Calculated properties

compound	space group	system	functional	remark	ionization potential (IP) [eV]	expt.
zinc-blende InSb	F-43m	(110) surface, 6.9 Å film	vdW-DF-C09	-	4.5	ionisation energy 4.77 eV (single crystal, (110) face, 300 K, p-type, 5e14 cm-3, photoelectric emission)
cadmium arsenide CdAs	Pbca	(001)-oriented surface, 4.1 Å thick layer	r²SCAN	-	4.7	-
WMoO6	Pm	sheet, 1 layer	PBE0@PBE	doubtful	10.2	-
B4 MgO (11-20)	-	9.9 Å thick layer	GGA-PBEsol	-	5.6	MgO (Fm-3m): ionisation energy 6.7 eV (MIES)
lanthanum yttrium oxide LaYO$_{3}$	-	(010) surface slab, film thickness ~8 Å, plane indexed on the ordered lattice, Sc replacing the outermost La atoms	GGA-PBEsol	-	4.9	-
ordered Cd$_{0.2}$Zn$_{0.8}$S (11-20)	R3m	3.8 Å thick layer	GGA-PBEsol	-	6.1	-
lead tin selenide Pb$_{2}$SnSe$_{3}$	I4/mmm	(100)-oriented surface, 8.6 Å thick layer	HSE06	-	4.9	-
cesium indium telluride CsInTe$_{3}$	P2$_{1}$/c	(010)-oriented surface, 6.6 Å thick layer	GGA-PBE	-	4.5	-
brannerite-type V$_{2}$CdO$_{6}$ (010)	-	3.5 Å thick layer	GGA-PBE	-	7.6	-
α-quartz GeO$_{2}$ (0001)	-	5.7 Å thick layer	HSE06@PBE	-	9.5	-
Ge$_{3}$H	-	two-dimensional (2D) nanosheet, Br substitution at the outermost H sites	r²SCAN	-	5.6	-
ordered Sn$_{0.5}$Ge$_{0.5}$Se$_{0.5}$Te$_{0.5}$ (11-20)	R3m	4.2 Å thick layer	MS2	-	5.0	-
W$_{3}$S$_{4}$Se$_{2}$	Cm	two-dimensional (2D) nanosheet, 2-layer	PBE+D3(BJ)	doubtful	4.6	-
ordered AlP$_{0.4}$As$_{0.6}$ (11-20)	R3m	4.0 Å thick layer	GGA-PBE	-	5.8	-
Zn$_{3}$SSe$_{2}$ (11-20)	P3m1	6.0 Å thick layer	GGA-PBEsol	-	5.9	-
γ''-FeN (110)	-	5.9 Å thick layer	GGA-PBEsol	doubtful	5.2	-
Mo2WS3Se3	-	sheet	HSEsol	doubtful	6.4	-
ordered AlP$_{0.75}$As$_{0.25}$ (010)	Cm	3.9 Å thick layer	GGA-PBE	-	6.0	-
lead iodide PbI$_{2}$	P4$_{2}$/mnm	(001)-oriented surface, 9.5 Å thick layer	LDA	-	6.2	-
ordered Ga$_{0.5}$Al$_{0.5}$P (11-20)	P3m1	5.8 Å thick layer	HSE06@PBE	-	6.2	-
ordered W$_{0.25}$Mo$_{0.75}$S$_{2}$	Cm	two-dimensional (2D) nanosheet, layer number N = 1	PBE+D3(BJ)	-	5.9	-
AlBN$_{2}$ (11-20)	P3m1	4.3 Å thick layer	r²SCAN	-	5.0	-
ordered In$_{0.8}$Al$_{0.2}$As$_{0.4}$Sb$_{0.6}$ (010)	Cm	8.9 Å thick layer	HSE06	-	5.2	-
BiGeSbTe4	R3m	2D form, 2L	LAK	doubtful	4.2	-